First-principles data

a-InGaZnO₄ (low density, 5.53 g/cc), O atom (neighbours Ga at 1.82 Å (which has 4 O), In at 2.14 Å (4 O), In at 2.19 Å (6 O); 2.94 Å from the defect) at an O vacancy holding two H (charge 0; as two H on metals; the missing O was bonded to 2 In and 2 Zn; nearest metals In at 2.0 Å, Zn at 2.2 Å, In at 2.3 Å, Zn at 2.5 Å and Zn at 3.5 Å) by LAK ΔSCF on r2SCAN geometries (remark: not checked against measurements; a learned potential made the glass) → oxygen 1s core-level binding energy minus its mean value in the film without defects -0.33 eV
amorphous In-Ga-Zn oxide (In:Ga:Zn = 2:1:1), O atom (of a hydroxyl; neighbours Zn at 2.05 Å (which has 4 O), In at 2.23 Å (6 O), In at 2.25 Å (6 O); H at 0.979 Å; 0.98 Å from the defect) at interstitial H (charge -1; as a hydroxyl; nearest metals In at 2.6 Å, Zn at 2.6 Å, In at 2.6 Å, In at 2.6 Å and Zn at 2.7 Å) by r2SCAN ΔSCF (remark: a learned potential made the glass; it may ionize in a larger cell; metals trap two of the electrons, and in HSE06 such forms are almost never as stable as charge +1; without the cell's charged background, about 0.2 eV higher per unit of positive charge) → oxygen 1s core-level binding energy minus its mean value in the film without defects 1.56 eV
4H-SiC [P6₃mc], (Oᵢ + Fᵢ) complex, 4H polytype, charge +1, on the C site with 4 Si at 1.88 to 1.90 Å, atom: O with 1 C at 1.40 Å and 2 Si at 1.74 to 1.86 Å, part of the defect by r2SCAN ΔSCF (remark: such values missed their lab check) → O 1s core-level binding energy shift relative to substitutional O on the C site in charge state +2 0.00 eV, initial-state contribution to the O 1s core-level shift relative to substitutional O on the C site in charge state +2 -0.94 eV, final-state contribution to the O 1s core-level shift relative to O on the C site in charge state +2 0.94 eV
amorphous oxide with a metal composition of In:Ga:Zn = 3:1:2, O atom (neighbours Zn at 1.89 Å (which has 5 O), Ga at 2.01 Å (5 O), In at 2.13 Å (5 O), Ga at 2.13 Å (5 O); 3.83 Å from the defect) at an O vacancy holding two H (charge 0; as two H on metals; the missing O was bonded to 2 In and 1 Ga; nearest metals In at 1.8 Å, Ga at 2.1 Å, In at 2.4 Å, Ga at 3.1 Å and Zn at 3.4 Å) by r2SCAN ΔSCF (remark: not checked against measurements; a learned potential made the glass; includes a lasting rearrangement of the glass) → oxygen 1s core-level binding energy minus its mean value in the film without defects 0.18 eV
HfO2/SiO2 on Si(001) (model 2), mean line of the regular O atoms inside the amorphous HfO2 in a stack by r2SCAN ΔSCF on HSE06 geometries (remark: one small model of the interface; includes this model's interface dipole) → O 1s core-level shift relative to the mean binding energy inside the amorphous SiO₂ on the channel's top face -1.77 eV
bare Rh(111), O atom (bonded to O, and to 2 Rh of the surface) of intact adsorbed O2, coverage 1.01 per nm² by r2SCAN ΔSCF on r2SCAN+rVV10 geometries (remark: not checked against measurements) → O 1s binding energy shift relative to O bonded to 2 H in gas-phase H₂O, with the work function of the adsorbate-free surface added -3.56 eV, initial-state contribution to ΔCEBE(O 1s) w.r.t. O bonded to 2 H in an isolated H₂O molecule, with the work function φ of the adsorbate-free slab added 2.96 eV, final-state (FS) term of the O 1s CLS (ref. O bound to 2 H in H₂O gas, adsorbate-free surface WF added) -6.52 eV
quartz (SiO₂) [P3₂21], (P_Si + Ge_Si) complex, charge +1, atom: O with 1 P at 1.53 Å and 1 Ge at 1.80 Å, 1.5 Å from the defect by PBEsol ΔSCF on r2SCAN geometries (remark: such values missed their lab check) → ΔBE(O 1s) vs. defect-free bulk 2.08 eV
amorphous HfO₂ on an amorphous In₂O₃ substrate, O atom (bonded to 1 H at 0.97 Å, 2 In at 2.13 to 2.18 Å and 1 Hf at 2.49 Å; bonded to the added H; 0.7 Å into the amorphous In2O3 from the interface) at an O vacancy with added 2 H (charge +4; 2.1 Å into the amorphous In2O3 from the interface) in a stack by r2SCAN ΔSCF on HSE06 geometries (remark: atoms' shifts narrowly missed their lab check; one small model of the interface; the passivant doesn't stay bonded at the defect) → XPS binding-energy shift of O 1s from the same atom's defect-free value 2.92 eV